| Crystal | Case | Theory | Remark | Result |
|---|---|---|---|---|
| zincblende Si0.5Ge0.5 | Pt atom occupying a Si lattice site, an ordered alloy, charge +1, spin 1/2, about C3v symmetry, nucleus: Pt with 4 Ge at 2.42 to 2.43 Å, part of the defect and with the most spin | PBEsol on HSE06 geometries | transition-metal guests' couplings missed their lab check; sensitive to the k-mesh; the orbital term is left out, and may be large | b(¹⁹⁵Pt) (A∥ = a_iso + 2b) 192 MHz |
| hafnon (hafnium silicate) | vanadium atom occupying a Hf lattice site, most stable configuration of each charge state | HSE06 hybrid DFT | not checked against measurements | Ω_rel for q = -1 with EF at the valence-band maximum -2.0 Å^3; relaxation volume of the defect with charge -1, electron chemical potential at the CBM -6.0 Å^3 |